When B4Si4Ge4AsP3 (P-4) is calculated with PET-OMat-S (machine-learned potential), the compression modulus is 104 GPa.
We ran PET-OMat-S (machine-learned potential) on Ba2Ca7 (P-31m) and found that its compression modulus is 14 GPa.
When PdNi2 (P-3m1) is calculated with GGA-PBEsol, the compression modulus is 215 GPa.
We ran PET-OMat-S (machine-learned potential) on MgSc2N (P63/mmc) and found that its compression modulus is 74 GPa.